Simulation summary

r2SCAN ΔSCF on r2SCAN+rVV10 geometries run on clean NiSi(010) surface (indexed in Pnma with b as the shortest axis), surface Ni atom (bonded to 4 Si, and to W of the adsorbate; 0.1 Å above the adsorbate-free surface's top heavy atom) beside intact adsorbed W(NtBu)2(NMe2)2, areal coverage of 0.44 per square nanometer (remark: its lab check passed, but had no case like this; the thin slab distorts; the surface is metastable, as it has a lower form; partly dissociated, with a bond stretched by over 18%; its calibration, in a metal, may not carry over) finished: EB(Ni 2p3/2) (EF = 0, calibrated to one experimental line) = 853.31 eV